Calculated properties

The point defect W_{Ge} in rutile GeO2 (#136) (μi = μi(pure element) for every species) was studied in HSE06 (remark: a hybrid suits this metal reservoir poorly; not checked against measurements), where its formation energy (EF = Eg/2) equals -0.93 eV, its energetically most favorable charge state, Fermi level halfway between VBM and CBM equals 1 e, its formation energy in the +2 charge state with the Fermi level at the valence band maximum equals -4.38 eV and its formation energy in the +1 charge state with the Fermi level at the valence band maximum equals -2.82 eV.
Within r2SCAN with HSE06 band edges, Ba on Te's site in α-TeO2 (P41212) (with the pure elements as reservoirs) (remark: not checked against measurements) is found to have a formation energy (EF = Eg/2) of -4.17 eV and an energetically most favorable charge state, Fermi level halfway between VBM and CBM of -2 e.